DFT results

DFT (r2SCAN) run on V2AlC [P6_3/mmc], Sc-for-Al substitution finished: magnetic moment on the Sc atom = 0 μ_B, defect relaxation volume = 6.8 Å³, shortest scandium-vanadium distance = 2.78 Å, shortest scandium-aluminum distance = 2.90 Å